First-principles data

With LDA+SOC, we obtain for MnCo2Zn4 (space group No. 166) a magnetic moment of 0.56 μB per atom.

With HSE06, we obtain for Hf2CN4 (space group No. 164) (+1% uniaxial strain along [0001]) a calculated band gap of 3.51 eV.

With PET-OMat-S (machine-learned potential), we obtain for Sc2LaCu (space group No. 99) a volume of 24.3 Å³ per atom.

With r2SCAN, we obtain for Al3NPAs (space group No. 156) (+1% biaxial strain in the (11-20) plane) an energy relative to the unstrained cell of 1.852 meV/atom and a mean in-plane stress, positive in tension of 1.717 GPa.